Simulation summary

DFT-r2SCAN run on NiPd3Si4 (P21/m, No. 11), (100) surface plane, half a layer of Pd termination above Si finished: mean tensile surface stress (τ11 + τ22)/2 = 2.8 N/m
DFT-r2SCAN run on ScCu4Sn (F-43m, No. 216), (110) surface plane, half a layer of Cu termination above ScCu2Sn finished: mean tensile surface stress (τ11 + τ22)/2 = 2.0 N/m
DFT-r2SCAN run on CrSi2-type HfSn2, (10-10) surface plane, half a layer of Hf termination above 2 Sn finished: mean tensile surface stress (τ11 + τ22)/2 = 0.7 N/m
DFT-r2SCAN run on RhAu2Zn3 (P4/mmm, No. 123), (100) surface plane, half a layer of Zn termination above RhAu2 finished: mean tensile surface stress (τ11 + τ22)/2 = 2.8 N/m
DFT-r2SCAN run on U2W3Si4 (P21/c, No. 14), (100) surface plane, Si termination above U finished: mean tensile surface stress (τ11 + τ22)/2 = 2.9 N/m
DFT-r2SCAN run on HfZrAu4 (P4/mmm, No. 123), (100) surface plane, half a layer of HfAu2 termination above ZrAu2 finished: mean tensile surface stress (τ11 + τ22)/2 = 1.7 N/m
DFT-r2SCAN run on LaB6 (Pm-3m), (110) surface, ending in half a plane of LaB2 over 2 B finished: mean tensile surface stress (τ11 + τ22)/2 = 0.9 N/m
DFT-r2SCAN run on Sc2WO6 (P42/mnm), (110) surface, ending in O over 2 O finished: mean tensile surface stress (τ11 + τ22)/2 = 1.1 N/m
r2SCAN+rVV10 run on GaBr2 (Pnna), (101) surface, ending in Ga over Br finished: mean tensile surface stress (τ11 + τ22)/2 = 0.0 N/m
r2SCAN+rVV10 run on C12H12Br3N2Sb (P-1, No. 2), (-111) surface plane, H (out of CH2) termination above H, half a layer of H, half a layer of H, CH (out of CH2) and C finished: mean tensile surface stress (τ11 + τ22)/2 = 0.1 N/m
DFT-r2SCAN run on ReAl12 (Im-3, No. 204), (110) surface plane, half a layer of Al termination above 2 Al and 2 Al finished: mean tensile surface stress (τ11 + τ22)/2 = 0.5 N/m
DFT-r2SCAN run on CeOs2B2 (Fddd, No. 70), (111) surface plane, Ce termination above B finished: mean tensile surface stress (τ11 + τ22)/2 = 1.8 N/m
r2SCAN+rVV10 run on La4AsP3 (Cmmm), (201) surface, ending in La4AsP3 over La4AsP3 finished: mean tensile surface stress (τ11 + τ22)/2 = 1.1 N/m
r2SCAN+rVV10 run on La6SiP2Se3 (C2/m, No. 12), (100) surface plane, La2PSe termination above La2SiSe finished: mean tensile surface stress (τ11 + τ22)/2 = 1.1 N/m
DFT-r2SCAN run on TaNbSi2As2 (P4mm, No. 99), (100) surface plane, half a layer of TaSiAs termination above NbSiAs finished: mean tensile surface stress (τ11 + τ22)/2 = 1.5 N/m
DFT-r2SCAN run on 1T-LiTiS2, (10-10) surface plane, S termination above LiTi finished: mean tensile surface stress (τ11 + τ22)/2 = 0.6 N/m
r2SCAN+rVV10 run on CaLaSb4 (Cmmm), (111) surface, ending in Sb over Sb and CaLa finished: mean tensile surface stress (τ11 + τ22)/2 = 0.3 N/m
r2SCAN+rVV10 run on Ba6Te2Se3S (C2/m, No. 12), (11-2) surface plane, Ba6Te2Se3S termination above Ba6Te2Se3S finished: mean tensile surface stress (τ11 + τ22)/2 = 0.6 N/m
DFT-r2SCAN run on V3Mn2Ru (P4/mmm, No. 123), (001) surface plane, half a layer of Ru termination above V finished: mean tensile surface stress (τ11 + τ22)/2 = 2.3 N/m
DFT-r2SCAN run on ZnMoO4 (P2/c), (111) surface, ending in O over O finished: mean tensile surface stress (τ11 + τ22)/2 = 1.2 N/m
r2SCAN+rVV10 run on CaY2Te2Se2 (P2/m, No. 10), (001) surface plane, half a layer of Ca termination above Te finished: mean tensile surface stress (τ11 + τ22)/2 = -0.3 N/m
DFT-r2SCAN run on Sc4SbS3 (P63/mmc), (10-10) surface, ending in Sc2SbS2 over Sc4S2 finished: mean tensile surface stress (τ11 + τ22)/2 = 0.9 N/m
DFT-r2SCAN run on ThSi (Pnma, No. 62), (100) surface plane, Th termination above Si finished: mean tensile surface stress (τ11 + τ22)/2 = 2.0 N/m
DFT-r2SCAN run on MgIn2N2 (R-3m, No. 166), (10-14) surface plane, In termination above N finished: mean tensile surface stress (τ11 + τ22)/2 = 1.0 N/m
DFT-r2SCAN run on MgNbRu2 (P4/mmm, No. 123), (101) surface plane, half a layer of Mg termination above Ru finished: mean tensile surface stress (τ11 + τ22)/2 = 1.9 N/m
DFT-r2SCAN run on Ti2Pd2InBi (I-42d, No. 122), (001) surface plane, half a layer of Pd termination above Ti2InBi finished: mean tensile surface stress (τ11 + τ22)/2 = 1.9 N/m
DFT-r2SCAN run on Mn3O5 (P-1), (01-2) surface, ending in O over O and O finished: mean tensile surface stress (τ11 + τ22)/2 = -0.2 N/m
DFT-r2SCAN run on MoRu3 (Pmmn, No. 59), (001) surface plane, 2 Ru termination above MoRu finished: mean tensile surface stress (τ11 + τ22)/2 = 3.0 N/m
DFT-r2SCAN run on Zr5CuSn3 (P63/mcm), (0001) surface, ending in half a plane of Zr2Cu over Zr3Sn3 finished: mean tensile surface stress (τ11 + τ22)/2 = 1.4 N/m
r2SCAN+rVV10 run on SrBiS2F (P4/nmm), (001) surface, ending in S over Bi finished: mean tensile surface stress (τ11 + τ22)/2 = 0.1 N/m
DFT-r2SCAN run on CaRhBN (P4/nmm), (001) surface, ending in CaN over B finished: mean tensile surface stress (τ11 + τ22)/2 = 1.9 N/m
r2SCAN+rVV10 run on Cd5TeS4 (I-4m2), (1110) surface, ending in Cd5TeS4 over Cd5TeS4 finished: mean tensile surface stress (τ11 + τ22)/2 = 0.2 N/m